DFT results

r2SCAN+rVV10 predicts that HgCdGeSe4 (I-4) has an electron density of states mass of 0.12 m_e, an effective density of conduction states at 300 K of 1e+18 per cm³, a distance to the next conduction band of 1.92 eV, a hole mass of 0.69 m_e, a hole density of states mass of 1.7 m_e and an effective density of valence states at 300 K of 5.6e+19 per cm³.